Simulation summary

1. NaZrS2(11-20) slab (R-3m), thickness t = 5.4 Å: HSE N(E) within ~0.2 eV of EF 0.121 states/eV per atom
2. TiHg(101) slab (P4/mmm), thickness t = 14.4 Å: HSE N(E) within ~0.2 eV of EF 0.471 states/eV per atom, spin polarization near the Fermi level -2.55 %, maximum local spin moment 1.522 μB
3. LaCoGe2, slab model of the (001) surface, ca. 8 Å thick, outermost cobalt exchanged for nickel: HSE N(E) within ~0.2 eV of EF 0.394 states/eV per atom
4. Sc4HfPd5(110) slab (P4/mmm), thickness t = 9.2 Å: r²SCAN (remark: doubtful) N(E) within ~0.2 eV of EF 0.681 states/eV per atom
5. MgRuO4, slab model of the (001) surface, film thickness ~10 Å, plane indexed on the ordered lattice, Se replacing the outermost O atoms: BLYP (remark: doubtful: the cells may be in different spin or electronic states, so their differences needn't come from the stated change) N(E) within ~0.2 eV of EF 0.488 states/eV per atom
6. ScAuAgGa(110) slab (F-43m), thickness t = 9.2 Å: TM N(E) within ~0.2 eV of EF 0.511 states/eV per atom
7. TiNb(110) slab (P4/nmm), thickness t = 6.9 Å: OFR2 N(E) within ~0.2 eV of EF 1.657 states/eV per atom
8. HfAgZn, slab model of the (100) surface, ~8 Å thick, indexed on the ordered crystal's axes: vdW-DF N(E) within ~0.2 eV of EF 0.834 states/eV per atom
9. In3SbTe2(100) slab (Immm), thickness t = 8.6 Å: GGA-PBEsol N(E) within ~0.2 eV of EF 0.285 states/eV per atom
10. La4Zn3Ga(11-20) slab (R-3m), thickness t = 13.1 Å: HSE N(E) within ~0.2 eV of EF 0.701 states/eV per atom
11. Ti2W(010) slab (P21/m), thickness t = 6.7 Å: r²SCAN+SOC N(E) within ~0.2 eV of EF 1.339 states/eV per atom
12. ScCo2ZnGe2(11-20) slab (P-3m1), thickness t = 4.0 Å: r²SCAN N(E) within ~0.2 eV of EF 0.754 states/eV per atom
13. Mo2Ru4CuAl (R-3m): HSE N(E) within ~0.2 eV of EF 0.101 states/eV per atom
14. IrPd3 (I4/mmm): GGA-PBEsol N(E) within ~0.2 eV of EF 1.646 states/eV per atom, ⟨vF⟩ 2.791 10⁵ m/s
15. V2RhGa(100) slab (I4/mmm), thickness t = 6.2 Å: GGA-PBEsol N(E) within ~0.2 eV of EF 1.059 states/eV per atom
16. BaPt4B4(001) slab (I4/m), thickness t = 7.0 Å: mBEEF (remark: doubtful: the cells may differ in a second way, such as a distortion that only some of them made, so their differences needn't come from the stated change) N(E) within ~0.2 eV of EF 0.172 states/eV per atom
17. MoZn3 (Pm-3m): r²SCAN N(E) within ~0.2 eV of EF 0.217 states/eV per atom, ⟨vF⟩ 5.174 10⁵ m/s
18. Sc3ZnAl2(110) slab (P4/mmm), thickness t = 9.3 Å: r²SCAN N(E) within ~0.2 eV of EF 0.621 states/eV per atom
19. HfTi4N4 (I4/m): GGA-PBEsol N(E) within ~0.2 eV of EF 0.473 states/eV per atom, GH 146.6 GPa, E_Hill 367.5 GPa, stiffness matrix element C11 478.1 GPa, stiffness matrix element C12 123.2 GPa, stiffness matrix element C13 142.9 GPa
20. Ta2Mo2C3 (C2/m): HSE N(E) within ~0.2 eV of EF 0.294 states/eV per atom
21. Zr4CoNi(100) slab (I422), thickness t = 9.5 Å: v2-sregTM N(E) within ~0.2 eV of EF 1.036 states/eV per atom
22. CoGaGe(110) slab (F-43m), thickness t = 9.8 Å: GGA-PBEsol N(E) within ~0.2 eV of EF 0.680 states/eV per atom
23. Pd2CuSn4 (R-3m): WC N(E) within ~0.2 eV of EF 0.377 states/eV per atom
24. NbVSb4(010) slab (Cm), thickness t = 3.6 Å: r²SCAN N(E) within ~0.2 eV of EF 0.472 states/eV per atom, spin polarization near the Fermi level -10.02 %, maximum local spin moment 2.152 μB